Simulation summary

Q: What does r²SCAN+rVV10 give for one He atom in amorphous SiO₂ structure of typical density obtained via bond-switching moves (at the saddle point of the hop through one cell's limiting aperture, a ring window of 7 Si and 7 O atoms, centered 2.42 Å from the closest atom of the undeformed glass, nearest contact He–O 2.46 Å) (remark: the glass is a bond-switching model)?
A: The highest harmonic frequency of the guest (host atoms fixed) is 330 1/cm and the ω_harm of the guest (2nd highest mode, fixed host) is 250 1/cm.